Calculated properties

DFT (PBEsol) run on monoclinic W4Ir3RhCo2 (space group C2, No. 5) finished: density = 18.32 g/cm³, mean distance to the nearest neighbour = 2.631 Å, lattice constant a = 4.654 Å, lattice constant b = 13.53 Å, lattice constant c = 4.655 Å, β of the conventional cell = 108.5 °
vdW-DF2 run on monoclinic Hf2TiIrO8 (space group C2/m, No. 12), -4.5% biaxial (001) strain at constant perpendicular cell length finished: theoretical band gap = 0.00 eV
DFT (LDA) run on tetragonal CrRh2Pb (space group I4/mmm, No. 139) finished: volume = 15.0 Å³ per atom
TPSS run on cubic Sr2BiTaO6 (space group Fm-3m, No. 225) finished: energy of formation = -2.47 eV per atom
r2SCAN+rVV10 run on triclinic Th2NAsO (space group P1, No. 1) finished: hole mass (harmonic mean over directions) = 0.828 m_e, energy relative to the P3m1 order = 0.623 meV/atom
DFT (PBEsol) run on Pb2ZrSnO6 (space group Pmm2) finished: lattice constant a = 4.123 Å, lattice constant b = 5.795 Å, lattice constant c = 5.900 Å, density = 8.485 g/cm³, mean distance to the nearest neighbour = 2.103 Å
MVS run on hexagonal Ti2PSb (space group P6_3/mmc, No. 194) finished: density of states within about 0.2 eV of the Fermi level = 0.336 states/eV per atom
DFT (r2SCAN) run on hexagonal CrWPt6 (space group P-6m2, No. 187) (remark: doubtful: two programs disagree under PBEsol) finished: mean distance to the nearest neighbour = 2.742 Å